Formula & System & Method & Remark & log10(reaction probability per collision from the gas) at 300 °C, site blocking by the layer ignored \\
\hline
bond scission in Ru(CH$_{2}$CHCHCH$_{2}$)(CO)$_{3}$* to give Ru(CH$_{2}$CHCHCH$_{2}$)(CO)$_{2}$* and CO* on Ru(0001) with a pre-existing NH adlayer of density 7.5 nm⁻² & surface cell area 1.59 nm² & harmonic transition-state theory on optB88-vdW//rev-vdW-DF2 & the same calculation in rev-vdW-DF2 missed its lab check on clean surfaces' barriers; the layer has a lower arrangement that the search missed; may be too fast, as any rise to the separated fragments isn't counted & 0.0 \\
the reaction Ir(hfac)(CO)2* → Ir(CO)2* + hfac* on Ir(111) precovered with 4.3 C2H5 per nm² & 1.61 nm² cell, hfac: hexafluoroacetylacetonate & harmonic transition-state theory on r²SCAN+rVV10//rev-vdW-DF2 & the same calculation in rev-vdW-DF2 missed its lab check on clean surfaces' barriers; the barrier may be too high, as the path starts above the reactants' lowest state; any barrier to entering the layer is left out; may be too fast, as any rise to the separated fragments isn't counted & -2.8 \\
C$_{2}$H$_{5}$ loss from Zn(C$_{2}$H$_{5}$)$_{2}$* to give Zn(C$_{2}$H$_{5}$)* and C$_{2}$H$_{5}$* on Mo(110) with a pre-existing adlayer of 3.6 C$_{2}$H$_{5}$ per nm² & surface cell area 1.12 nm² & harmonic transition-state theory on RPBE//rev-vdW-DF2 & the layer rearranges into a higher form than its reference, and a lower one may exist; may be too fast, as any rise to the separated fragments isn't counted & -7.0 \\